Calculated properties

borophosphosilicate glass with three B and two P to 14 Si (modelled as Si28B6P4O75), reaction P=O + HCl → P(Cl)-OH of one molecule with one P=O bond, at one 1.45 Å bond picked for a low transition state, with the attacked P bonded to 4 O, and the double bond's O to 1 P / r2SCAN+rVV10 (remark: the glass is a bond-switching model; the highest of 2 saddles) / zero-point vibrational energy (ZPVE) correction to the saddle-point energy relative to the free molecule and the gas-free glass: 0.14 eV
beta-gallium oxide, zinc atom occupying a gallium lattice site adjacent to a lithium atom occupying a gallium lattice site, charge 0, spin 1/2, on the Ga site with 4 O at a mean 1.84 Å and the Ga site with 4 O at a mean 1.84 Å, about C1 symmetry, nucleus: Zn with 4 O at 1.87 to 2.13 Å, part of the defect, 3.2 Å from the atom with the most spin / HSE06 / zinc-67 nuclear quadrupole coupling constant (NQCC): 36.1 MHz / electric field gradient asymmetry parameter: 0.71 / spin density integrated over the atom's Voronoi cell: 0.000 electrons / site-projected net spin of s character (PAW sphere): -0.002 electrons / p-orbital spin population in the atom's PAW sphere: -0.002 electrons / atomic d spin population ρd (PAW sphere): 0.004 electrons
a-HfO2-coated WS2 monolayer, O atom (bonded to 3 Hf at 2.00 to 2.30 Å; 3.5 Å from the defect's centre; 6.7 Å into the amorphous HfO2 from the interface) at an O vacancy (charge +2; 6.2 Å into the amorphous HfO2 from the interface) in a stack / PBEsol ΔSCF on HSE06+D3(BJ) geometries (remark: atoms' shifts narrowly missed their lab check; one small model of the interface; includes a wider rearrangement of the stack) / O 1s core-level shift (CLS) referenced to the same atom in the defect-free cell: 0.84 eV / initial-state component of the O 1s CLS vs. the same atom in the defect-free cell: 0.81 eV / final-state term of ΔEB(O 1s) relative to the same atom in the defect-free model: 0.03 eV
Si-O bond breaking by acid hydrolysis (H3O⁺, aqueous) in the SiF3-OSi(OH)3 cluster model of SiO2, 6 further explicit waters, etchant at 1 mol/L, associative path / ωB97M-V/SMD//B3LYP-D4 (remark: this method missed its lab check; probably too high, as the hydronium must stay beside the bond) / gas-phase electronic component of the free-energy barrier at 25 °C: 62.5 kJ mol⁻¹ / continuum solvation contribution to the Gibbs energy of activation at 25 °C: -85.7 kJ mol⁻¹ / zero-point component ΔE_ZPE of the Gibbs activation energy at 25 °C: 5.7 kJ mol⁻¹ / thermal enthalpy contribution to ΔG‡ at 25 °C: -5.7 kJ mol⁻¹ / entropic barrier −TΔS‡ at 25 °C: 68.4 kJ mol⁻¹
Ru(CO)4* dissociation into Ru(CO)3* and CO* on O-precovered Ru(0001) (5.9 O/nm²), 1.02 nm² cell / harmonic transition-state theory on r2SCAN+rVV10//rev-vdW-DF2 (remark: the same calculation in rev-vdW-DF2 missed its lab check on clean surfaces' barriers; the layer rearranges into a higher form than its reference, and a lower one may exist; may be too fast, as any rise to the separated fragments isn't counted) / log10 of the forward rate constant in s⁻¹ at 200 °C: 10.5 / log10 of the forward rate constant in s⁻¹ at 300 °C: 10.9 / log10 of the forward rate constant in s⁻¹ at 400 °C: 11.1 / log10 of the reactive sticking coefficient at 300 °C, neglecting site blocking by the layer: 0.0
CH2CHC* → CHCHC* + H* step on a θ-CuAl2(101) slab with mixed Al/Cu termination / rev-vdW-DF2 (remark: not checked against measurements) / reaction energy with each species adsorbed separately: 0.11 eV
amorphous oxide of In and Ga in the atomic ratio 1:2, O atom (bonded to 3 In and 1 Ga; 2.65 Å from the defect) at interstitial H (charge -1; as H on metal; nearest metals In at 1.8 Å, Ga at 2.3 Å, Ga at 2.5 Å, In at 3.0 Å and In at 3.1 Å) / LAK on r2SCAN geometries (remark: such values missed their lab check; a learned potential made the glass; usually not the lowest form at this charge; the sign means little, as η is near 1) / NQCC C_Q for ¹⁷O: -2.39 MHz
amorphous InGaZnO4 cooled from the melt at 3 K/ps, O atom (neighbours Ga at 1.84 Å (which has 4 O), Zn at 1.94 Å (3 O), In at 2.19 Å (5 O), In at 2.50 Å (5 O); H at 2.25 Å; 2.25 Å from the defect) at an O vacancy holding one H (charge -1; as H on metal; the missing O was bonded to 2 In and 1 Zn; nearest metals In at 1.8 Å, In at 1.9 Å, Zn at 2.2 Å, Ga at 3.3 Å and Zn at 3.5 Å) / r2SCAN (remark: such values missed their lab check; a learned potential made the glass; it may ionize in a larger cell; metals trap two of the electrons, and in HSE06 such forms are almost never as stable as charge +1) / NQCC C_Q for ¹⁷O: 2.13 MHz / quadrupolar asymmetry parameter ηQ: 0.81
gaseous S(NEt2)2, name: bis(diethylamido)sulfur / PBE0-D3(BJ)//ωB97X-D3(BJ) (remark: not checked against measurements) / vertical IE: 7.85 eV / adiabatic ionisation energy: 6.77 eV
amorphous oxide of In and Zn in the atomic ratio 2:1, O atom (bonded to 4 In; 2.56 Å from the defect) at an O vacancy holding one H (charge +1; as H on metal; the missing O was bonded to 4 In; nearest metals In at 1.9 Å, In at 2.1 Å, In at 2.4 Å, In at 2.6 Å and In at 3.3 Å) / HSE06 on r2SCAN geometries (remark: such values missed their lab check; a learned potential made the glass) / NQCC C_Q for ¹⁷O: 1.80 MHz
P out-diffusion at the Si-terminated tetragonal WSi2(112) surface, 1.2 P atoms/nm², from its most stable site 2.15 to 4.3 Å deep to that up to 2.15 Å deep / BEEF-vdW on rescaled rev-vdW-DF2 geometries (remark: not checked against measurements; metastable, as a structure with a displaced host atom lies over 1 eV lower; the saddle leads to a state with a displaced host atom; not the effective barrier, as the route passes a lower minimum that would trap the atom) / ETS − EIS without zero-point energy: -0.01 eV
gaseous SnMe3(NMe2), name: (dimethylamido)trimethyltin / CCSD(T)//ωB97X-D3(BJ) (remark: not checked against measurements) / vertical IE: 7.70 eV / adiabatic ionisation energy: 7.10 eV
AlTi2C [P63/mmc], lithium atom occupying an aluminum lattice site / RPBE on r2SCAN geometries (remark: not checked against measurements; a structure wasn't relaxed in its final electronic state) / dissolution energy of Li with elemental bulk Li and Al as reference states: 1.68 eV
PtF6 adsorbed on silicon-terminated PtSi(011) (lattice axes b < a < c) with a precoverage of 5.7 I per nm², 1.58 nm² cell / r2SCAN+rVV10//rev-vdW-DF2 (remark: the same calculation in rev-vdW-DF2 missed its lab check on clean surfaces; the surface itself rearranges; includes a transfer of charge that depends on the cell, and is probably overstated; an adsorbed state may be short-lived; only a state on top of the layer, and a chemisorbed one may have been missed) / E_ads (negative if bound): -2.90 eV
all-amorphous HfO2-on-InGa3Zn2O8 stack, O atom (bonded to 3 Ga at 1.93 to 2.04 Å; 3.7 Å from the defect's centre; 4.0 Å into the amorphous InGa3Zn2O8 from the other interface) at an O vacancy with added 2 H (charge +4; 6.2 Å into the amorphous InGa3Zn2O8 from the interface) in a stack / HSE06 (remark: one small model of the interface; includes a wider rearrangement of the stack; atoms move off their sites; the passivant doesn't stay bonded at the defect) / q_IAO(O) in the ground state: -0.79 e
amorphous oxide of In and Ga in the atomic ratio 1:5, O atom (bonded to 3 Ga at 1.81 to 1.89 Å), defect-free, quenched sample 3 / r2SCAN with semicore states (remark: such values missed their lab check; a learned potential made the glass) / NQCC C_Q for ¹⁷O: 5.78 MHz
a free-standing (101) film of 6 cation layers cut from tetragonal (P42/nmc) ZrO2, indexed on a 3.6 × 3.6 × 5.2 Å cell, bare, doped with 2 Lu for Zr and 1 O vacancy per 45 Å² cell, dopants in the middle layers / r2SCAN+rVV10 (remark: not checked against measurements; the doped film is only metastable) / ⟨ECoN⟩ of Lu: 7.3 / average Lu bond length: 2.274 angstrom / average Bader charge of Lu: 2.16 e / d_min(Lu–Lu): 3.51 angstrom / d_min(Lu–V_O): 4.05 angstrom / average change in host bond vectors far from the dopant sites: 0.12 angstrom
F-decorated O vacancy near the Al2O3 interface on the In-terminated InAs(001) surface, 0.4 Å into the amorphous Al2O3 from interface 1, the upper cation-terminated (001) face of InAs against Al2O3 / HISS (remark: one site in one model; includes a wider rearrangement of the stack; not checked against measurements) / F binding energy at fixed charge state q = +1 (free-atom reference, positive = bound): 6.26 eV
CoCl2(10-14) with an extra CoCl2 formula unit, reaction Co* + 2 Cl* + HCOOH(g) → CoCl(HCOO)(g) + HCl(g) at the added Co atom (originally bonded to 4 Cl), 1.49 nm² cell / r2SCAN+rVV10 (remark: this method missed its lab check on which materials etch) / overall reaction energy per atom removed: 1.63 eV
pseudomorphic Si0.5Ge0.5/Si(001), Ge atom (bonded to 3 Si at 2.40 to 2.66 Å and 1 Ge at 2.44 Å; 3.5 Å from the defect's centre; 0.9 Å into the Si0.5Ge0.5 from the interface) at a Ge vacancy (charge -2; 3.5 Å into the Si0.5Ge0.5 from the interface) in a stack / r2SCAN ΔSCF on HSE06 geometries (remark: atoms' shifts narrowly missed their lab check; one small model of the interface) / Ge 2p binding energy minus its average over interior sites of the Si0.5Ge0.5 without the defect: -0.87 eV
NH2O⁻-induced Si–Si cleavage of Si(SiH3)2F-SiH3 in water (cluster model for Si), 3 further explicit waters, etchant at 1 mol/L, associative path / ωB97M-V/C-PCM//B3LYP-D4 (remark: this method missed its lab check; rough, as its top isn't a saddle) / activation free energy at 25 °C (largest rise from the reactants or any earlier minimum, on or off the pathway): 73.2 kJ mol⁻¹ / base-10 logarithm of the per-bond Eyring rate in s⁻¹ at 25 °C and an etchant concentration of 1 mol L⁻¹: 0.0
a shorted capacitor of wurtzite GaN (0001) between RuO2-ended SrRuO3(001) electrodes, 8 cation planes thick, cubic perovskite SrRuO3 strained to fit the film, single domain / PBEsol on r2SCAN+rVV10 geometries (remark: not checked against measurements; an electrode reconstructed; an interface reacted; a band edge may be pinned at the Fermi level) / internal electric field along the film normal (positive along the polarization): -6.0 MV/cm
monoclinic zirconia, yttrium atom occupying a zirconium lattice site adjacent to a niobium atom occupying a zirconium lattice site, charge 0, atom: O with 1 Nb at 1.89 Å, 1 Zr at 2.20 Å and 1 Y at 2.24 Å, 1.9 Å from the defect / PBEsol ΔSCF on r2SCAN geometries (remark: such values missed their lab check) / O 1s XPS chemical shift vs. the equivalent site in the defect-free crystal: 0.16 eV / O 1s binding energy minus its site-averaged value in the defect-free lattice: -0.06 eV
amorphous mixed oxide of indium, gallium and zinc in the atomic proportions 1:3:6, O atom (neighbours Zn at 1.89 Å (which has 4 O), Zn at 1.91 Å (4 O), Ga at 2.15 Å (4 O), In at 2.44 Å (4 O); 3.12 Å from the defect) at an O vacancy holding one H (charge -1; as H on metal; the missing O was bonded to 1 In, 1 Ga and 2 Zn; nearest metals Zn at 1.9 Å, Zn at 2.0 Å, Ga at 2.0 Å, In at 2.2 Å and Zn at 2.8 Å) / LAK on r2SCAN geometries (remark: such values missed their lab check; a learned potential made the glass; it may ionize in a larger cell; metals trap two of the electrons, and in HSE06 such forms are almost never as stable as charge +1) / NQCC C_Q for ¹⁷O: 3.08 MHz / quadrupolar asymmetry parameter ηQ: 0.54